First-principles data

## KLaHfZrO6 (space group Cm)
r2SCAN-L results
remark: doubtful: the cell and its end members may not have kept one structure
ΔE_mix vs. C2/m KLaZr₂O₆ and C2/m KLaHf₂O₆: 0.369 meV per atom